Simulation summary

chlorine-passivated Si(100)-2×1 surface with a single Cl on every dimer atom, Cl atom (in Cl2S, which has no bond to the surface; bonded to S; one of 2 alike) of reacted SOCl2 (split into Cl2S (with no bond to the surface) and O (on Si)), adsorbed at an areal density of 0.85/nm²
functional: r2SCAN ΔSCF on r2SCAN+rVV10 geometries
remark: not checked against measurements; other products may be lower
initial-state part of the Cl 2p3/2 shift (relative to Cl bonded to S in gaseous SOCl2): 0.05 eV

BaTiO$_{3}$-based perovskite alloy with 2 Sr on the Ba sublattice and 2 Zr on the Ti sublattice per 8 formula units, single SQS, zero stress, Cm, pseudocubic a ≤ b ≤ c, monodomain, 0 K, clamped
functional: r2SCAN+rVV10 with PBEsol's Born charges and ε∞
remark: this method missed its lab check; the cell is polar, so this may be a frozen ferroelectric's response
lowest principal static permittivity: 27.8
middle principal static permittivity: 53.0
highest principal static permittivity: 53.4

the reaction SiH(CH3)3* → Si(CH3)3* + H* on Ir(111) precovered with 3.1 acac per nm², 1.61 nm² cell, acac: acetylacetonate
functional: rev-vdW-DF2
remark: this method missed its lab check on clean surfaces' barriers; the layer has a lower arrangement that the search missed; the barrier may be too high, as the path starts above the reactants' lowest state; the layer rearranges into a higher form than its reference, and a lower one may exist; the search may have missed a lower arrangement of the layer; the clean surface's value is doubtful; the clean surface's cell may differ in width
energy of the transition state less that on the clean surface, both relative to the gas: 0.99 eV

single Zr adatom at a close-packed step on vicinal V(110)
functional: RPBE
energy at the step's foot relative to the terrace: -0.854 eV

a-Al$_{2}$O$_{3}$ on bixbyite-type In$_{2}$O$_{3}$(001), added Cl atom (bonded to 2 Al at 2.19 to 2.43 Å with an angle of 116°; 2.1 Å into the amorphous Al2O3 from the interface) at an O vacancy with added Cl (charge +1; 2.1 Å into the amorphous Al2O3 from the interface) in a stack
functional: HSE06 ΔSCF
remark: atoms' shifts narrowly missed their lab check; one small model of the interface; includes a wider rearrangement of the stack
core-level Cl 2p3/2 binding energy (from the valence band maximum of bixbyite In2O3, calibrated to one measured line): 196.51 eV

In diffusion along the coincidence interface of Cu(111) with N-terminated WC-type TaN(0001), 4:3 supercell match, relative rotation 30°, with the strain (-0.6% and -0.6%) applied to TaN
functional: GGA-PBEsol
remark: the same calculation in r2SCAN missed its lab check; an idealized interface
energy of the substitutional In above the most stable state of In there: 0.00 eV
energy of the pair of substitutional In and a vacancy on Cu sites above the most stable state of In there: 0.17 eV

a-SiO$_{2}$ functionalized with OH at 4.1 groups/nm², C atom (in a molecule with no bond to the surface; bonded to 3 H and Si; one of 3 alike) of intact adsorbed SiMe3(NMe2), adsorbed at an areal density of 0.69/nm²
functional: PBEsol ΔSCF on r2SCAN+rVV10 geometries
remark: not checked against measurements; one small patch, and a learned potential made the glass; the surface is metastable, as it has a lower form
core-level C 1s binding-energy shift (relative to C bonded to 3 H and Si in gaseous SiMe3(NMe2)): -0.30 eV

step HCHO* → CH$_{2}$* + O* on p-cymene-precovered Ru(0001) (0.6 p-cymene/nm²), 1.59 nm² cell, cymene: p-cymene
functional: harmonic transition-state theory on rev-vdW-DF2
remark: this method missed its lab check on clean surfaces' barriers; any barrier to entering the layer is left out
log10 of the reaction probability per collision from the gas (300 °C, if the layer doesn't block it): -0.1